an optimally tuned hybrid (PBE-based, with a spin-orbit correction) run on Ba2BiTaO6 (R-3) finished: calculated direct–fundamental bandgap difference (optimally tuned hybrid functional) = 0.03 eV
r²SCAN run on Al4CoNbLi (P4/mmm), spin-paired calculation finished: E_f = -0.33 eV per atom
HSE run on RbPaS3 (Cmcm) finished: calculated band gap = 2.55 eV
r²SCAN run on VNa4O4 (P-1) finished: magnetization M = 0.00 μB/atom
r2SCAN+U run on VLiRb2F6 (Fm-3m) finished: volume = 13.8 Å³/atom
r2SCAN+rVV10 run on MoU3Sb5 (P6_3/mcm) finished: E_f = -0.46 eV per atom
r²SCAN run on Sr2BaSb2 (P-3m1) finished: magnetization M = 0.00 μB/atom
r²SCAN run on MoCuCl4 (Cmcm), bands: r2scan finished: bandwidth W of the frontier d manifold = 1.53 eV, maximum hopping amplitude t_max of the frontier d bands = 0.203 eV, number of dimensions spanned by the strong hopping paths = 1, spread in frontier d-orbital energies εd = 0.42 eV
r²SCAN run on CuLu2PS2 (C2/m) finished: volume = 20.3 Å³/atom
GGA-PBE run on MgTiB2O6 (R-3) finished: volume = 9.4 Å³/atom
HSE run on La4CaON4 (Imm2) finished: calculated smallest direct band-gap energy Eg,dir = 1.54 eV, theoretical density = 6.22 g/cm3, ΔE vs. competing phases = 31 meV/atom
r²SCAN run on MnCoB8 (P21212) finished: volume = 7.2 Å³/atom
r2SCAN+rVV10 run on GaZn2CuSe4 (Pmn2_1) finished: theoretical density = 5.47 g/cm3, cohesive energy = 3.35 eV per atom
r²SCAN run on Na3MgNi4O8 (P2/m) (remark: the magnetic order is undecided) finished: magnetization M = 0.00 μB/atom
r2SCAN+rVV10 run on NaZn13-type Cu13Ba finished: magnetization M = 0.00 μB/atom
PBEsol+DMFT at 600 K run on AlCoLiF6 (P4_2nm), double counting: following, kelvin: 600 finished: mean long-time local moment on cobalt in dynamical mean-field theory = 2.9 Bohr magnetons